Computed values

| Compound | Space group | Method | Remark | K0 [GPa] |
|---|---|---|---|---|
| In4AlSb4As | Imm2 | PBEsol | - | 47 |
| monoclinic Ag₂PbBr₄ | C2/m | r2SCAN | doubtful: it relaxed to a cell whose proportions differ from the given one's by over 8% | 23 |
| tetragonal WNi₂Ag | P4/mmm | MACE-MPA-0 (machine-learned potential) | - | 155 |
| monoclinic K₂AuCuS₂ | C2/m | PET-OMat-S+D3(BJ) (machine-learned potential) | - | 21 |
| tetragonal NbCu₂ | I4/mmm | SevenNet-0 (machine-learned potential) | - | 115 |
| tetragonal ordered Cs₀.₅Rb₁.₅Se | P4̄m2 | HSEsol | - | 16 |
| tetragonal BaCdIn₃ | I4̄m2 | r2SCAN | - | 41 |
| monoclinic Tl₃InP₂Sb₂ | C2 | PBEsol | - | 46 |